MACE-MPA-0 (machine-learned potential) predicts that Ca2ScAg4Ge3 in No. 115 (constrained to the Ca2ScPd4Ge3 lattice) has a Voigt–Reuss–Hill shear modulus of 20.03 GPa, an isotropic Young's modulus in the Voigt–Reuss–Hill (VRH) scheme of 56.24 GPa, a c11 of 117.9 GPa, a c12 of 68.78 GPa, a c13 of 95.14 GPa and a c33 of 155.9 GPa.